Calculated properties

rhombohedral As1 Ba3 Ca3 P5 in R3, #146
functional: HSE12
calculated energy gap: 1.13 eV

rhombohedral Mo2 Nb3 W2 in R-3m, #166
functional: HISS
calculated energy gap: 0.00 eV

HfCrAl4 in Pmma, (001) surface, 6.6 Å film
functional: HSE12
calculated energy gap: 0.00 eV

rhombohedral Se3 Sn2 in R-3m, #166, 2D form, 3 monolayers
functional: LDA (VWN)
calculated energy gap: 0.00 eV